{"formula": "hexagonal YNbSe2Te2", "sg": "P-6m2", "case": "pressure: 8 GPa", "xc": "r2SCAN+D3(BJ)", "relative volume change [%]": -13.24}